Mn₅Fe (Cmmm, no. 65) was studied in PBEsol (remark: doubtful), where its density of states within about 0.4 eV of the Fermi energy equals 1.201 states/eV per atom, its spin polarisation near the Fermi level equals -5.01 %, its polycrystalline shear modulus in the Voigt-Reuss-Hill approximation equals 127.2 GPa, its modulus of elasticity (Hill average) equals 314.7 GPa, its frequency of the highest optical mode at Γ in the computed cell equals 301.5 1/cm and its max. atomic spin moment ms equals 1.507 Bohr magnetons.
Within r2SCAN, LaNi₂Pb (Pmma, no. 51) is found to have a density of states within about 0.4 eV of the Fermi energy of 0.721 states/eV per atom.
Within r2SCAN, CoRhPt₄ (Cmme, no. 67) (SL with (m, n) = (2, 2)) is found to have a density of states within about 0.4 eV of the Fermi energy of 0.921 states/eV per atom, a spin polarisation near the Fermi level of -14.41 % and a max. atomic spin moment ms of 2.274 Bohr magnetons.
Within LDA, Ti₂Pd₃Pt₃ (R3̄m, no. 166) (SL with (m, n) = (1, 1)) (remark: doubtful: the average over energy may be far from the value at the Fermi level itself, and can even change the other way) is found to have a density of states within about 0.4 eV of the Fermi energy of 0.750 states/eV per atom.
Within r2SCAN, La2Pt2CuAuZn4 (P21/m) (2 + 2 superlattice) is found to have a density of states within about 0.4 eV of the Fermi energy of 0.528 states/eV per atom.
Ta₂NiIrP₂ (Pmn2₁, no. 31) (SL with (m, n) = (2, 2)) was studied in v2-sregTM, where its density of states within about 0.4 eV of the Fermi energy equals 0.528 states/eV per atom.
Ga₂GeTe (R3̄m, no. 166) was studied in LDA, where its density of states within about 0.4 eV of the Fermi energy equals 0.477 states/eV per atom.
Within optB88-vdW+U, Gd2BiO2 (I4/mmm) is found to have a density of states within about 0.4 eV of the Fermi energy of 0.131 states/eV per atom, a spin polarisation near the Fermi level of -0.67 % and a max. atomic spin moment ms of 6.844 Bohr magnetons.
Within PBEsol, ZrNb2N (P4/nmm) is found to have a density of states within about 0.4 eV of the Fermi energy of 0.765 states/eV per atom.
Hf₃Nb₃Sn₂ (R32, no. 155) (SL with (m, n) = (1, 1)) was studied in HSE06, where its density of states within about 0.4 eV of the Fermi energy equals 0.895 states/eV per atom.
Zr4MnFe3 (P4/mmm) was studied in r2SCAN, where its density of states within about 0.4 eV of the Fermi energy equals 0.588 states/eV per atom.
SrPd2Al (Pmmn) was studied in r2SCAN, where its density of states within about 0.4 eV of the Fermi energy equals 0.349 states/eV per atom.
Within PBEsol+SOC, MnFeW₂P₄ (P3̄m1, no. 164) (SL with (m, n) = (1, 1)) is found to have a density of states within about 0.4 eV of the Fermi energy of 0.608 states/eV per atom, a max. atomic spin moment ms of 1.645 Bohr magnetons and a maximum absolute site-resolved orbital moment m_orb of 0.025 Bohr magnetons.
Zr₃Cu₂In (P4/mmm, no. 123) was studied in PBEsol, where its density of states within about 0.4 eV of the Fermi energy equals 0.850 states/eV per atom.
Within PBEsol, TiRu₂ (Cmmm, no. 65) is found to have a density of states within about 0.4 eV of the Fermi energy of 1.145 states/eV per atom, a polycrystalline shear modulus in the Voigt-Reuss-Hill approximation of 71.83 GPa, a modulus of elasticity (Hill average) of 196.3 GPa, a frequency of the highest optical mode at Γ in the computed cell of 247.2 1/cm, a Poisson's ratio (Voigt–Reuss–Hill average) of 0.367 and a longitudinal acoustic velocity (polycrystalline average) of 5.885 km/s.
Co₂Ni₂In₂BiSb (Pm, no. 6) (SL with (m, n) = (1, 1)) was studied in LAK, where its density of states within about 0.4 eV of the Fermi energy equals 0.640 states/eV per atom.
TiPdAu (Cmmm) (1 + 1 superlattice) was studied in LDA, where its density of states within about 0.4 eV of the Fermi energy equals 0.571 states/eV per atom.
Within SOGGA, TaNbPd₆ (P2₁/m, no. 11) (SL with (m, n) = (2, 2)) is found to have a density of states within about 0.4 eV of the Fermi energy of 0.547 states/eV per atom.
Within PBEsol, ScNi₄Au (F4̄3m, no. 216) is found to have a density of states within about 0.4 eV of the Fermi energy of 1.131 states/eV per atom.
Within vdW-DF2, Zr₂InN (R3̄m, no. 166) is found to have a density of states within about 0.4 eV of the Fermi energy of 0.432 states/eV per atom.
Cu3Au-type TiPt₃ was studied in rev-vdW-DF2 (remark: doubtful: the average over energy may be far from the value at the Fermi level itself, and can even change the other way), where its density of states within about 0.4 eV of the Fermi energy equals 0.799 states/eV per atom.
Within HSE06, Gd₂SbO₂ (I4/mmm, no. 139) is found to have a density of states within about 0.4 eV of the Fermi energy of 0.122 states/eV per atom, a spin polarisation near the Fermi level of -0.99 % and a max. atomic spin moment ms of 6.930 Bohr magnetons.
Within LDA, MnP-type palladium monogermanide (Pnma, no. 62) is found to have a density of states within about 0.4 eV of the Fermi energy of 0.281 states/eV per atom.
RuIrNi4Al2C (P4mm) (1 + 1 superlattice) was studied in PBEsol, where its density of states within about 0.4 eV of the Fermi energy equals 0.663 states/eV per atom.